Mg3BN3 in P4/mmm, No. 123 by DFT (PBEsol) -> median optical excitation energy 6.255 eV
CuMnO2F2 in Cmmm, No. 65 by DFT (r2SCAN) -> electronic DOS in a window of about ±0.4 eV centered on the Fermi energy 0.331 states/eV per atom, degree of spin polarisation around E_F 81.80 %, maximum spin magnetic moment on a single atom 3.097 μ_B
Rh5SiGe2 in Pmc21 by MACE-MPA-0 (machine-learned potential) -> arithmetic mean of the Voigt and Reuss shear moduli 73.32 GPa, isotropic Young's modulus in the Voigt–Reuss–Hill (VRH) scheme 195.8 GPa, maximum phonon frequency at Γ (simulation cell) 324.3 cm-1, Rh5Si3–Rh5Ge3 mixing energy (Pbam endmembers as reference) 10.23 meV per atom, Poisson's ratio (Voigt–Reuss–Hill average) 0.335, aggregate compressional wave velocity V_P 5.405 km/s
S in P3_2, No. 145, substitutional Pt (site 1 of 2), 1 in 27 by SevenNet-l3i5+D3(BJ) (machine-learned potential) -> energy of substitution 0.63 eV
(101)-oriented Zr4VN4 surface in I4/m, No. 87, 7.6 Å film by r2SCAN+rVV10 -> electronic DOS in a window of about ±0.2 eV centered on the Fermi energy 0.705 states/eV per atom
SrCuO2 in Cmcm, No. 63 by HISS -> electronic DOS in a window of about ±0.4 eV centered on the Fermi energy 0.111 states/eV per atom
HfTaSn2S8 in C2/m by rev-vdW-DF2 -> electronic DOS in a window of about ±0.4 eV centered on the Fermi energy 0.235 states/eV per atom
SnGe5Si2 in Pm, neutral Ge-on-Sn antisite, 32-atom cell, from the pure elements by AM05+SOC (remark: doubtful: it includes the strain energy of another functional's geometry) -> formation energy E_f -0.36 eV
HfMn2 in P6_3/mmc, No. 194 by OFR2 (remark: doubtful) -> total magnetic moment per atom 0.45 μB/atom
(110)-oriented Ti3Ta2Ru4Co surface in P4mm, No. 99, 4.3 Å film by DFT (r2SCAN) -> workfunction 4.34 eV
LaTa2Ir2 in I4/mmm, Ni substituting for Ir, 25% Ni by HSEsol -> electronic DOS in a window of about ±0.4 eV centered on the Fermi energy 0.518 states/eV per atom
double perovskite MgLa2GeO6, La-site Pb, 1 in 6 by DFT (PBEsol) -> net spin magnetic moment per cell 0.985 μ_B, maximum spin magnetic moment on a single atom 0.186 μ_B
SrTcO3 in Imma, No. 74, neutral vacant Sr site, 30-atom cell by DFT (PBEsol) -> electronic DOS in a window of about ±0.4 eV centered on the Fermi energy 0.591 states/eV per atom
(100)-oriented GaAlBAs3 surface in Imm2, No. 44, 5.6 Å film by DFT (r2SCAN) -> average distance from each atom to its closest neighbor 2.270 angstrom, slab thickness between the outermost nuclei 4.500 angstrom, min. internuclear distance 2.034 angstrom
Ba3Hf2O7 in I4/mmm, V substituting for Hf, 1 in 4 by RS-DDH -> calculated energy gap between occupied and unoccupied states 3.409 eV, maximum spin magnetic moment on a single atom 0.980 μ_B
Gd2CuO4 in Cmce by DFT (PBEsol) -> electronic DOS in a window of about ±0.4 eV centered on the Fermi energy 0.192 states/eV per atom, degree of spin polarisation around E_F 32.47 %, maximum spin magnetic moment on a single atom 6.839 μ_B
A15 Ta3Au in Pm-3n, W substituting for Ta, 1 in 24 by MACE-MPA-0 (machine-learned potential) -> energy of substitution 0.22 eV
γ2-Mn5Al8 in R3m, Pd substituting for Mn (next to 6 Al and 6 Mn), 1 in 10 by hybrid DFT (HSE06) -> energy of substitution -2.00 eV
(010)-oriented Cr5MnRh6 surface in Cmmm, No. 65, 16.9 Å film by DFT (PBEsol) (remark: not the ground state; doubtful) -> average distance from each atom to its closest neighbor 2.564 angstrom, slab thickness between the outermost nuclei 15.14 angstrom, min. internuclear distance 2.501 angstrom
(100)-oriented TlInSe surface in C2/m, No. 12, 21.6 Å film by DFT (r2SCAN) -> workfunction 3.40 eV
RuCo5Al6 in Cmmm, No. 65, Co-site Ni (site 3 of 3), 20% Ni by mBEEF -> electronic DOS in a window of about ±0.4 eV centered on the Fermi energy 0.382 states/eV per atom
(110)-oriented Mg4La2PtAg surface in Amm2, No. 38, 5.8 Å film by hybrid DFT (HSE06) -> electronic DOS in a window of about ±0.2 eV centered on the Fermi energy 0.597 states/eV per atom
Ti3Ir2CuGaAl2 in Amm2, (010) surface, 18.6 Å film by hybrid DFT (HSE06) -> electronic DOS in a window of about ±0.2 eV centered on the Fermi energy 0.373 states/eV per atom
Pb8S7Se in Cmmm, P substituting for S (site 2 of 3), 1 in 14 by DFT (PBEsol) -> energy of substitution 1.72 eV